Simulation summary

According to LAK on r2SCAN geometries, a Zn atom (bonded to 5 O; 3.47 Å from the defect) at an O vacancy holding two H (charge +2; as one H on metal and a hydroxyl; the missing O was bonded to 2 In and 1 Zn; nearest metals In at 2.1 Å, In at 2.1 Å, Zn at 2.6 Å, Zn at 3.6 Å and Zn at 3.6 Å) in low-density amorphous InGaZnO4 (5.53 g/cm³) (remark: such values missed their lab check; a learned potential made the glass) has a ⁶⁷Zn NMR quadrupolar coupling parameter C_Q of 14.7 MHz.